Calculated properties

1. dehydrated surface of amorphous SiO2 bearing strained, exposed Si centers and 1.4 free OH groups per square nanometer, reaction O-H* + Ge2H6 → O-GeH3* + GeH4, 1.45 nm² cell, gas at 10 Pa: transition-state theory on HSE06-D3(BJ)//r²SCAN+rVV10 (remark: r2SCAN+rVV10 missed its lab check on sticking probabilities; one patch of a glass that a learned potential made; the slab has a lower form; with estimated vibrations) log k (base 10, k in s⁻¹) for the surface reaction from the adsorbed state at 250 °C -10.4